Calculations on the (110) face of TlAs (F-43m, No. 216) (thickness t = 11.2 Å) with DFT-r2SCAN (remark: doubtful: it includes the strain energy of another functional's geometry) yield an E_surf of 0.4 J m-2.
Calculations on the (100) face of PtPb4 (P4/nbm, No. 125) (thickness t = 13.4 Å) with DFT-PBE yield a work function of 3.8 eV.
With DFT-r2SCAN, we obtain for GaAlSb2 (Pmc21) a calculated lowest direct band-gap energy E_dir of 0.802 eV.
Calculations on a freestanding sheet of BN (Fmm2, No. 42) (N = 2 layers) with LAK (remark: doubtful: it includes the strain energy of another functional's geometry) yield an energy of cleavage of 0.1 J m-2.
Calculations on a thin (001)-oriented layer of NiSi (≈9 Å thick, Ni → Pt substitution at the outermost Ni sites) with DFT (LDA) yield a mean density of states in a window of roughly ±0.2 eV centred on EF of 0.324 states/eV per atom.
Calculations on the (110) face of ordered CdS0.5Se0.5 (P4/mmm, No. 123) (thickness t = 8.3 Å) with WC (remark: doubtful) yield a mean density of states in a window of roughly ±0.2 eV centred on EF of 0.116 states/eV per atom.
With DFT-r2SCAN, we obtain for a thin (110)-oriented layer of GaAs (≈10 Å thick, As → Sb substitution at the outermost As sites) an electron affinity (EA) of 4.1 eV.
Calculations on the (010) face of TaWMo (Fmm2, No. 42) (thickness t = 11.5 Å) with DFT-PBE yield a work function of 4.7 eV.
With DFT-PBE, we obtain for the (010) surface of ZrNiSi2 (Pmn21) (17.2 Å film) an average nearest-neighbor distance of 2.447 angstrom, a slab thickness d between the centres of the outermost atoms of 15.28 angstrom and a shortest nearest-neighbor distance of 2.321 angstrom.
Calculations on the (110) surface of Sn (Ia-3) (5.6 Å film, hydrogen-capped) with DFT-PBE yield an IP of 4.8 eV.
With r2SCAN+rVV10, we obtain for a neutral Mg vacancy in MgCuAl2 (Cmcm) (32-atom cell) a mean density of states in a window of roughly ±0.4 eV centred on EF of 0.274 states/eV per atom.
Calculations on Al4C2Si (R-3m, No. 166) with DFT-r2SCAN yield a mean density of states in a window of roughly ±0.2 eV centred on EF of 0.215 states/eV per atom.
With WC, we obtain for the (11-20) surface of Y2CoAgSb2 (R3m) (9.1 Å film) (remark: doubtful: it includes the strain energy of another functional's geometry) an E_surf of 1.3 J m-2.
With PET-MAD-S 1.6 (machine-learned potential), we obtain for As-site Se (next to 2 Cd and 2 Sb) in Cd2SbTaAs4 (Pmm2, No. 25) (1/16 substitution) a substitutional energy of -0.8 eV.
Calculations on the (11-20) face of PbSiGe2 (R3m, No. 160) (thickness t = 4.2 Å) with DFT-PBEsol yield a calculated lowest direct band-gap energy E_dir of 0.577 eV.
Calculations on a neutral Al vacancy (site 4 of 4) in TiNb2Al9 (C2/m) (24-atom cell, from the pure elements) with DFT (LDA) yield an E_f of 2.6 eV.
Calculations on Ge substituting for Si (site 2 of 3) in Si5C (I-4m2) (1 in 45) with DFT-PBEsol yield a length of lattice vector a of 3.570 angstrom, a length of lattice vector c of 15.41 angstrom, a doped-site bond distance d_avg, averaged over the 4 nearest neighbours of 2.316 angstrom and a relative change in mean atomic volume of 0.222 %.
With DFT-PBEsol, we obtain for O substituting for N in HfZrN2 (P-6m2) (under -1.2% of biaxial strain in the (0001) plane, 12.5% O) a mean density of states in a window of roughly ±0.4 eV centred on EF of 0.286 states/eV per atom.
With HSE06@PBE, we obtain for the (100) face of Ga2AlAsSb2 (Imm2, No. 44) (thickness t = 6.4 Å) an IP of 5.0 eV.
Calculations on the (110) face of B3 ZnO (thickness t = 6.5 Å) with HSE06@PBE yield a calculated lowest direct band-gap energy E_dir of 3.020 eV. In experiments on bulk ZnO (zinc blende, F-43m), the band gap is 3.27 eV.
Calculations on a sheet of HfTaSe4 (P2/m) (2 layers) with DFT (LDA) yield a work function of 5.2 eV.
With DFT-PBE, we obtain for PbCaTa2O6 (I-42m) a mean density of states in a window of roughly ±0.4 eV centred on EF of 0.343 states/eV per atom.
With SevenNet-0 (machine-learned potential), we obtain for a neutral O vacancy (site 1 of 4) in ordered Ge0.75Si0.25O2 (C2, No. 5) (24-atom supercell, elemental reference states) an E_f of 3.4 eV.
With MACE-MPA-0 (machine-learned potential), we obtain for the (110) face of bcc Nb (thickness t = 7.0 Å) an E_surf of 2.0 J m-2. Measurements on Nb (Im-3m) find a mean surface energy of 2.1 J/m² (high temperature, printed temperature unit doubtful).